First-principles data

At the r2SCAN (our DFT code, on VASP's structure, spin orbit: False) level, Si-site In at the junction of amorphous Ti0.50Si0.50 with Si (sample no. 15, layer 2, site no. 4, local environment: 1 Ti, 4 Si) shows a segregation energy relative to the bulk of -1.11 eV and a ΦBn shift of 0.122 eV.
At the r2SCAN (VASP, relaxed) level, the Al-doped a-Ti0.50Si0.50/Si contact (sample 11, dopant on Si site 1 in plane 3, with 4 Si neighbors) shows a segregation energy relative to the bulk of -0.66 eV, a ΦBn shift of 0.250 eV and a dopant-induced volume change of 1.25 Å^3.
At the HSE06 + SOC level, Si-site B at the junction of amorphous Hf0.50Si0.50 with Si (sample no. 4, layer 1, site no. 2, local environment: 1 Hf, 3 Si) shows a segregation energy relative to the bulk of -0.65 eV and a ΦBn shift of 0.102 eV.
At the HSE06 + SOC level, Si-site Sb at the junction of amorphous Ti0.50Si0.50 with Si (sample no. 7, layer 2, site no. 2, local environment: 1 Ti, 4 Si) shows a segregation energy relative to the bulk of -0.86 eV and a ΦBn shift of -0.220 eV.
According to HSE06 + SOC, an amorphous Ti0.33(Si,Ge)0.67 contact to Si0.5Ge0.5 (sample 2) with one Ge atom in the film (site 1, coordinated to 1 Ti and 4 Ge) replaced by Sb has a segregation energy relative to the bulk of -1.10 eV and a ΦBn shift of -0.193 eV.
According to r2SCAN (VASP, relaxed, k points: 4), the Ga-on-Ge defect in atomic layer 5 (site 3, next to 1 Ge and 3 Si atoms) of the Si0.5Ge0.5/amorphous Ti0.50(Si,Ge)0.50 junction, sample 4 has a segregation energy relative to the bulk of -0.26 eV, a ΦBn shift of 0.717 eV and a dopant-induced volume change of -1.73 Å^3.
At the r2SCAN (VASP, relaxed, k points: 4) level, substitutional P on Si site 3 (4 Ti and 2 Si neighbors) in layer 1 of the a-Ti0.50(Si,Ge)0.50/Si0.5Ge0.5 interface (sample 6) shows a segregation energy relative to the bulk of -1.54 eV, a ΦBn shift of -0.027 eV and a dopant-induced volume change of -2.39 Å^3.
According to HSE06 + SOC, substitutional B on Si site 1 (2 Ge and 2 Si neighbors) in layer 1 of the a-Ti0.50(Si,Ge)0.50/Si0.5Ge0.5 interface (sample 13) has a segregation energy relative to the bulk of -0.7 eV and a ΦBn shift of 0.08 eV.
At the HSE06 + SOC level, B for Si in plane 1 (site 2, with 3 Ti and 3 Si as neighbours) at a contact of amorphous Ti0.50Si0.50 on Si, wide sample 4 shows a segregation energy relative to the bulk of -1.44 eV and a ΦBn shift of 0.054 eV.
According to r2SCAN (our DFT code, on VASP's structure, k points: 4), the S-doped a-Ti0.50Si0.50/Si contact (sample 19, dopant on Si site 1 in plane 2, with 4 Si neighbors) has a segregation energy relative to the bulk of -2.15 eV and a ΦBn shift of -0.300 eV.
According to HSE06 + SOC, Si-site P at the junction of amorphous Zr0.50Si0.50 with Si (sample no. 2, layer 2, site no. 2, local environment: 1 Zr, 4 Si) has a segregation energy relative to the bulk of -0.69 eV and a ΦBn shift of -0.150 eV.
At the r2SCAN (VASP, unrelaxed) level, substitutional As on Si site 6 of plane 4, with 4 Si nearest neighbors, in wide sample 6 of an amorphous Ti0.50Si0.50 contact to Si shows a segregation energy relative to the bulk of -0.39 eV and a ΦBn shift of -0.415 eV.
At the r2SCAN (our DFT code, unrelaxed, cells: 4, k points: 2) level, the Al_Ge substitutional defect with 3 Ti, 2 Ge and 1 Si nearest neighbors at site 2 in plane 1 of Si0.5Ge0.5/a-Ti0.50(Si,Ge)0.50 interface sample 10 shows a segregation energy relative to the bulk of -0.17 eV and a ΦBn shift of 0.120 eV.
According to HSE06 (VASP, unrelaxed, k points: 2), Si-site Ga at the junction of amorphous Ti0.50Si0.50 with Si (sample no. 6, layer 1, site no. 3, local environment: 4 Ti, 2 Si) has a segregation energy relative to the bulk of -1.08 eV and a ΦBn shift of 0.09 eV.
According to r2SCAN (our DFT code, unrelaxed, k points: 2), C at film void site 3 (neighbors Ti ×1, Si ×3) in a-Ti0.50Si0.50/Si contact stack sample #1 has a segregation energy relative to the bulk of -0.23 eV and a ΦBn shift of 0.057 eV.
At the r2SCAN (VASP, relaxed) level, an amorphous Ti0.33(Si,Ge)0.67 contact to Si0.5Ge0.5 (sample 2) with one Ge atom in the film (site 1, coordinated to 1 Ti and 4 Ge) replaced by As shows a segregation energy relative to the bulk of -1.02 eV, a ΦBn shift of -0.129 eV and a dopant-induced volume change of 0.0308 Å^3.